## orthorhombic titanium orthosilicate (TiSiO4) (Pmmm, orthorhombic)
DFT (PBEsol) results
remark: doubtful
mean electron effective mass: 1.07 electron masses